At the RPBE//r2SCAN+rVV10 level, the reaction AlCl3(NMe3)2* + 3 H* (on O) → Al vacancy holding 3 H + AlCl3(NMe3)2(g) at a top Al atom (originally bonded to 3 O) on bare α-Al2O3(0001) (1.37 nm² cell) (remark: not checked against measurements; a state may be metastable) shows a desorption energy of the etch product of 0.25 eV.